Computed values

[harmonic transition-state theory on optB88-vdW//rev-vdW-DF2] reaction AlH3(N(CH3)3)* → AlH2(N(CH3)3)* + H* on Al/Ni-terminated NiAl(110) precovered with 12.8 Al per nm², 0.94 nm² cell (remark: the same calculation in rev-vdW-DF2 missed its lab check on clean surfaces' barriers; may be too fast, as any rise to the separated fragments isn't counted): log10(kf/s⁻¹) at 200 °C = 12.6, log10(kf/s⁻¹) at 300 °C = 12.7, log10(kf/s⁻¹) at 400 °C = 12.8, log10 of the reactive uptake coefficient per gas-surface collision at T = 300 °C = 0.0
[HSE06 on r2SCAN+rVV10 geometries] Si-alloyed polar Pca2₁ HfO2 with Si on 6.25% of cation sites, (111) film at -2% biaxial strain, one quasi-random Hf30Si2O64 cell, uniform polarization reversal with the polar and spacer layers swapping roles (remark: another path to the same state is lower): computed band gap (at the transition state) = 6.59 eV
[B2GP-PLYP-D3(BJ)//ωB97X-D3(BJ)] the gas-phase dissociative ionization e⁻ + MoMeCl2 → MoCl2 + CH3⁺ + 2 e⁻ (remark: not checked against measurements): thermochemical onset at 0 K = 12.25 eV
[PBE0-D3(BJ)//ωB97X-D3(BJ)] CoCl(AsH3)⁺ + Cl + 2e⁻ channel in electron ionization of gaseous CoCl2(AsH3) (remark: not checked against measurements): thermochemical onset at 0 K = 11.09 eV
[PBE0-D3(BJ)//ωB97X-D3(BJ)] the gas-phase dissociative ionization e⁻ + InMe2Et → InMeEt + CH3⁺ + 2 e⁻ (remark: not checked against measurements): thermochemical onset at 0 K = 12.57 eV
[rev-vdW-DF2//r2SCAN+rVV10] clean Mo(110), reaction MoO2Cl2 → MoO2Cl2* (between the inhibitors) at a full inhibitor layer of ethanethiol (bound by EtSH → C2H5S* + ½ H2; 5.9 per nm²), less one molecule per cell,, 1.54 nm² cell (remark: not checked against measurements): reaction energy from the separated reactants to the adsorbed products = -3.26 eV
[ωB97M-V/C-PCM//B3LYP-D4 with no outer waters and a literature proton hydration energy] addition of H⁺ and Br⁻ to neutral [Ti(OH)4(H2O)2] in water to form [TiBr(OH)3(H2O)2] with elimination of H2O (remark: not checked against measurements, and ωB97M-V/SMD's mean absolute error on binding constants is 8.1 log units): log K value for the reaction at 25 °C = 2.8
[scalar-relativistic PBE0] an isolated pair of neutral Ne and Ta atoms, lowest electronic state found, relative to the separate atoms (remark: not checked against measurements): potential energy of interaction with the atoms 0.6 Å apart = 577.3 eV, potential energy of interaction with the atoms 0.7 Å apart = 325.7 eV
[RPBE + transition-state theory with a kT/h prefactor] dangling bond on a silicon atom with two Si and one O nearest neighbors, in the vicinity of the SiO2/Si(001) interface, 1.2 Å into the Si from interface 1, total charge 0, reaction: Si-H + H′2 → Si-H′ + HH′ (remark: one path at one site in one model; the same calculation in HSE06 missed its lab check): log10 of the ZPE-corrected forward rate constant in s⁻¹ at 125 °C = -14.7, log10 of the ZPE-corrected forward rate constant in s⁻¹ at 400 °C = -3.2, log10 of the reverse-reaction rate per second with zero-point vibrational energy correction, 125 °C = -3.3, log10 of the reverse-reaction rate per second with zero-point vibrational energy correction, 400 °C = 3.6
[HSE06-D3//r2SCAN+rVV10] HNEtMe adsorbed on α-quartz SiO2(0001) with 9.7 geminal silanols per nm², coverage 0.70 per nm², reacted: C3H10N (with H from the surface, unbound) (remark: the same calculation in r2SCAN+rVV10 missed its lab check; other products may be lower): adsorption energy with surface reaction, referenced to the gas-phase molecule (exothermic negative) = -0.90 eV
[B3LYP-D4/C-PCM] HF-induced Si–Si bond scission in the silicon model cluster SiHF2–SiH3 in the aqueous phase, 3 further explicit waters, etchant at 1 mol/L, associative path (remark: this method missed its lab check): rise in G at 25 °C evaluated between the same two points as the ωB97M-V barrier = 100.0 kJ mol⁻¹
[DFT (r2SCAN)] aluminium nitride (AlN) (P63mc), wurtzite structure, under a constant hydrostatic pressure of 4 GPa, in tension along [0001], other stresses relaxed, stress and strain counted from the hydrostatic state: true stress in tension at 1% strain = 3.62 GPa, true stress in tension at 2.5% strain = 9.21 GPa, true stress in tension at 5% strain = 18.7 GPa, true stress in tension at 7.5% strain = 27.8 GPa, true stress in tension at 10% strain = 36.0 GPa, true stress in tension at 12.5% strain = 42.6 GPa